Simulation summary

RPBE+D3 run on zinc-blende GaP (F-43m) finished: calculated minimum vertical band gap = 1.686 eV; vs experiment: smallest direct gap = 2.76 eV (300 K)